Computed values

Compound	Space group	System	Theory	Remark	Result
orthorhombic AuMg₂Pt₅	Pbam	neutral antisite Mg on the Pt sublattice (site 2 of 3), 32 atoms/cell	HSE06	-	D(E) averaged from about 0.4 eV below to about 0.4 eV above E_F 0.528 states/eV per atom
orthorhombic Mg₆SSe₅Te₂Zn₂	Fmm2	-	HSE06	-	heat of formation -1.19 eV atom⁻¹
orthorhombic Ag₂S₄SnTi	Pmn2₁	(010) slab, slab thickness = 13.1 Å	r2SCAN	-	surface formation energy 0.19 J m⁻²
monoclinic C₅Hf₆O	C2/m	neutral Hf vacancy (site 1 of 2), 36-atom supercell, referenced to the pure elements	r2SCAN-L	doubtful: it includes the strain energy of another functional's geometry	energy of formation 6.17 eV
MnWIr6	P-6m2	-	r2SCAN	not the ground state	V/N 14.2 Å^3/atom
L12 Pd₃V	-	-	HSE06	-	magnetization M 0.53 Bohr magnetons per atom
monoclinic GeO₆Ti₂	C2/c	(110) slab, slab thickness = 7.7 Å	MACE-MPA-0 (machine-learned potential)	-	surface formation energy 0.26 J m⁻²
triclinic CaGe₂O₅	-	Ru incorporated on the Ge sublattice (site 3 of 3), site fraction 1/8	CAM-B3LYP	-	theoretical largest gap near E_F 6.296 eV; theoretical energy gap between occupied and unoccupied states 6.296 eV
Nb3S4	P63/m	-	PBEsol	-	D(E) averaged from about 0.4 eV below to about 0.4 eV above E_F 0.403 states/eV per atom
YCu2O4	I41/a	-	r2SCAN	-	V/N 10.9 Å^3/atom
rhombohedral AuClRb₂	R3̄m	-	HSE06	-	lattice parameter along the a axis 4.836 angstrom; lattice constant c 24.24 angstrom
RbAu3Si	R3	neutral Au vacancy, 35-atom cell	r2SCAN	-	average outward relaxation of the first-neighbor shell around the defect 0.218 angstrom; largest host-atom relaxation distance 0.713 angstrom